Calculated properties

HSE06 on r2SCAN geometries predicts that Ge on N's site at the I2 stacking fault on (0001) in GaN [P63mc] (charge -1) (remark: not checked against measurements) has a dopant segregation energy at the site closest to the fault plane, taken from the side of the polar fault with the lower dopant energy, negative values meaning segregation is favored of -0.044 eV and a minimum segregation energy over sites near the planar fault, for the side of the polar fault on which the defect has the lower energy, negative if bound to the fault of -0.067 eV.

r²SCAN gives Ni on Cu's site at the top of the slip by 1/6[11-2] on (111) in Cu [Fm-3m] (remark: not checked against measurements) a ΔE_seg (site adjacent to the fault plane, nearest position, negative = segregation favored) of 0.030 eV, a minimum segregation energy among sites near the fault, negative if attractive of -0.004 eV and a Δγ per 1% of sites (dilute random solution estimate) of 1.2 mJ/m².

r²SCAN predicts that Ca_Pt at the (111) intrinsic stacking fault in cubic Pt [Fm-3m, #225] (remark: not checked against measurements) has a ΔE_seg (site adjacent to the fault plane, nearest position, negative = segregation favored) of -0.222 eV.

BEEF-vdW on rescaled rev-vdW-DF2 geometries gives the Ti_Co defect 3.0 Å beneath the Co/Si-terminated (100) surface of CoSi (remark: the same calculation in rev-vdW-DF2 missed its lab check on pure metals) a ΔE_seg (this site minus the equivalent site at 4.3 Å depth) of -0.49 eV.

PBEsol on r2SCAN geometries gives Ge_Al at the (11-20) prismatic stacking fault in hexagonal AlN [P63mc, #186] (with a shift of 1/2[1-101], charge +1) (remark: not checked against measurements) a ΔE_seg (site adjacent to the fault plane, nearest position, negative = segregation favored) of 0.051 eV and a minimum segregation energy among sites near the fault, negative if attractive of -0.082 eV.

PBEsol on r2SCAN geometries predicts that substitutional Te on the Si site at the (4,2) single Shockley stacking fault on the (0001) plane in hexagonal SiC [P63mc, #186] (6H polytype, Zhdanov numbers counted towards the Si face, charge 0) (remark: not checked against measurements) has a ΔE_seg (site adjacent to the fault plane, nearest position, negative = segregation favored) of -0.168 eV and a minimum segregation energy among sites near the fault, negative if attractive of -0.202 eV.

HSE06 on r2SCAN geometries (VASP) gives substitutional N on the P sublattice at an anti-phase boundary on (110) in cubic GaP [F-43m, #216] (after sliding sideways from the ideal structure, charge 0) (remark: not checked against measurements; the reference site may not be converged) a ΔE_seg (site adjacent to the fault plane, nearest position, negative = segregation favored) of 0.253 eV and a minimum segregation energy among sites near the fault, negative if attractive of -0.217 eV.

RPBE on rescaled r2SCAN geometries (VASP) gives Zn_Al at the (111) intrinsic stacking fault in cubic Al [Fm-3m, #225] (remark: not checked against measurements) a ΔE_seg (site adjacent to the fault plane, nearest position, negative = segregation favored) of 0.005 eV and a minimum segregation energy among sites near the fault, negative if attractive of -0.009 eV.

RPBE on r2SCAN geometries predicts that Mn solute atom at an Rh lattice site, coherent TB on (111), in cubic Rh [Fm-3m, #225] (remark: not checked against measurements) has a ΔE_seg (site adjacent to the fault plane, nearest position, negative = segregation favored) of -0.032 eV and a minimum segregation energy among sites near the fault, negative if attractive of -0.051 eV.

RPBE on r2SCAN geometries predicts that substitutional Zr on the Ta site at a stacking fault on the (0001) plane in hexagonal TaSi2 [P6222, #180] (with a shift of 1/6[2-1-10]) (remark: not checked against measurements) has a ΔE_seg (site adjacent to the fault plane, nearest position, negative = segregation favored) of -0.020 eV.

RPBE on r2SCAN geometries gives substitutional Ag on the W site at the maximum of the generalized stacking fault energy (GSFE) curve for 1/2[11-1] slip on the (112) plane in cubic W [Im-3m, #229] (remark: not checked against measurements; the reference site may not be converged) a ΔE_seg (site adjacent to the fault plane, nearest position, negative = segregation favored) of -1.087 eV.

BEEF-vdW on rescaled rev-vdW-DF2 geometries predicts that Hf_Si in IrSi(011) (Si termination, depth 2.7 Å) (axes b < a < c) (remark: the same calculation in rev-vdW-DF2 missed its lab check on pure metals; a whole plane shifted sideways, so it may depend on the slab's size; reference state: a whole plane shifted sideways, so it may depend on the slab's size) has a ΔE_seg (this site minus the equivalent site at 4.5 Å depth) of -0.61 eV.

PBEsol on rescaled r2SCAN geometries (VASP) predicts that B solute atom at an Ga lattice site, coherent TB on (111), in cubic GaAs [F-43m, #216] (a rotation twin, charge 0) (remark: not checked against measurements) has a ΔE_seg (site adjacent to the fault plane, nearest position, negative = segregation favored) of 0.041 eV and a minimum segregation energy among sites near the fault, negative if attractive of -0.014 eV.

r²SCAN predicts that Ti solute atom at an Nb lattice site, coherent TB on (112), in cubic Nb [Im-3m, #229] (after sliding sideways from the ideal structure) (remark: not checked against measurements) has a ΔE_seg (site adjacent to the fault plane, nearest position, negative = segregation favored) of -0.116 eV.

HSE06 on r2SCAN geometries predicts that Sn on In's site at the antiphase boundary on (110) in InP [F-43m] (after sliding sideways from the ideal structure, charge +1) (remark: not checked against measurements; the reference site may not be converged) has a ΔE_seg (site adjacent to the fault plane, nearest position, negative = segregation favored) of -0.331 eV.

PBEsol on r2SCAN geometries gives Ag on Zn's site at the coherent twin boundary on (111) in ZnSe [F-43m] (a rotation twin, charge -1) (remark: not checked against measurements) a dopant segregation energy at the site closest to the fault plane, taken from the side of the polar fault with the lower dopant energy, negative values meaning segregation is favored of -0.007 eV.